2H-moly disulfide (P63/mmc, no. 194), B substitutional on Mo (BMo); DD-RSH-CAM (remark: this method missed its lab check); highest stable charge q: 0.00 e; lowest charge state that is stable: -2 e
cristobalite-like germanium(IV) selenide (I-42d, no. 122), As substitutional on Ge (AsGe); DFT-HSE06 (remark: this method missed its lab check); highest stable charge q: 1 e; lowest charge state that is stable: -1 e
cubic Y2O3 (Ia-3), B on Y's site, on the 8a site with 6 O neighbours at a mean 2.28 Å; r²SCAN with HSE06 band edges (remark: a further charge may be stable); highest stable charge q: 4 e; lowest charge state that is stable: 0.00 e
nitrogen occupying one selenium site in a single layer of 2H-WSe2 in vacuum with both in-plane lattice constants expanded by 2%; DFT-HSE06; highest accessible stable charge state q: 0.00 e; stable charge state, min.: -1 e
zinc-blende aluminium arsenide (F-43m, no. 216), C substitutional on As (CAs); r²SCAN with HSE06 band edges (remark: this method missed its lab check); highest stable charge q: 0.00 e; lowest charge state that is stable: -1 e
rutile (titanium(IV) oxide), Sc substitutional on Ti (ScTi); DFT-HSE06 (remark: not checked against measurements); highest stable charge q: 1 e; lowest charge state that is stable: -1 e
4H-carborundum, Li substitutional on C (LiC), Wyckoff 2a site, 4-fold coordinated by Si, mean neighbour distance 1.89 Å; DD-RSH-CAM (remark: a further charge may be stable); highest stable charge q: 3 e; lowest charge state that is stable: -1 e
alpha-quartz silicon(IV) oxide (P3221, no. 154), vanadium substitutional on Si; r²SCAN with HSE06 band edges (remark: this method missed its lab check); highest stable charge q: 1 e; lowest charge state that is stable: -1 e